Calculated properties

r²SCAN gives Cu at the Ir/SiO2 coincidence phase boundary, (111) plane of Ir against the O-terminated (0001) plane of α-quartz SiO2 (energetically preferred site, 0.83 nm² of interface per solute atom, 13:4 surface cells matched at 13.9°, mismatch strain of -0.4% and -0.4% taken up by SiO2) (remark: an idealized interface, with no sites tried inside the SiO2; the partner has distorted) a shortest Cu-Ir distance from the solute of 2.66 Å, a shortest Cu-O distance from the solute of 3.00 Å, a shortest Cu-Si distance from the solute of 3.47 Å, a Q_Bader(Cu solute) of 0.39 e and a V_Vor(Cu solute) of 16.4 Å3.